Computed values

CdZnS2 (P3m1), Br substituting for S (next to 3 Cd and 1 Zn), 1 in 18 / GGA-PBEsol / lattice constant a 3.958 Å / lattice constant c 6.605 Å / mean distance from the doped site to its 4 nearest neighbours 2.733 Å / change in volume per atom 2.188 %
orthorhombic TiW(010) (Cmmm), 13.7-Å-thick slab / GGA-PBE / mean distance to the nearest neighbour 2.713 Å / distance between the film's outermost nuclei 11.52 Å / shortest distance between two atoms 2.650 Å
cubic SnO$_2$ (Pa$\bar{3}$) / MACE-MPA-0 (machine-learned potential) / formation energy -1.7 eV/atom [measured: SnO2 (P42/mnm): formation enthalpy -590 kJ/mol]
hexagonal MnB$_2$ (P6/mmm) / GGA-PBEsol / density of states within about 0.4 eV of the Fermi level 0.268 states/eV per atom / largest spin moment on one atom 2.150 μB [measured: ordered moment 2.6 μB (for Mn, 77 K)]